First-principles data

formula	space group	theory	result
Cu2SnTaTe5	C2	r2SCAN+rVV10	density 6.24 g/cm3; formation energy with respect to competing phases 116 meV per atom; cohesive energy 3.80 eV per atom; N(EF) 0.05 per eV per atom
Sn2WV	I4mm	r²SCAN	density 9.92 g/cm3; formation energy with respect to competing phases 215 meV per atom; cohesive energy 4.65 eV per atom; N(EF) 0.62 per eV per atom
calcium ferrite-type strontium samarium oxide	-	r2SCANh	density 6.97 g/cm3; formation energy with respect to competing phases 13 meV per atom
Fe7Co10SnGe2	I4/mmm	r²SCAN	density 8.68 g/cm3; formation energy with respect to competing phases 23 meV per atom; cohesive energy 4.72 eV per atom; N(EF) 0.24 per eV per atom